compound & space group & system & theory & result \\
\hline
Ca$_2$MnBr$_6$ & - & neutral vacancy on the calcium sublattice in a sheet, 27-atom supercell & MS1 & electron affinity 6.2 eV \\
Sr$_2$CaNbO$_6$ & P2$_1$/c, no. 14 & neutral vacancy on the oxygen sublattice (site 1 of 3), 40-atom supercell & r2SCAN & largest shift of a host atom 0.414 Å \\